With rev-vdW-DF2, we obtain for Si(CH3)2(OCH(CH2N(CH3)2)(CH3)) adsorbed on Cu(111) a net QTAIM charge on the adsorbate of 0.05 e, a work function change upon adsorption at one adsorbate per 1.41 nm² of -1.16 eV and a highest adsorbate normal-mode frequency (harmonic approximation) of 3054 cm^-1.